An In atom (bonded to 6 O at 2.13 to 2.36 Å) in a-InGaZnO<sub>4</sub> (cooling rate 270 K/ps) (defect-free quenched configuration #7) was studied in DFT-r2SCAN (remark: such values missed their lab check, which had only other elements; a learned potential made the glass), where its ¹¹⁵In NQCC (C_Q) equals -198 MHz and its quadrupolar asymmetry parameter η<sub>Q</sub> equals 0.68.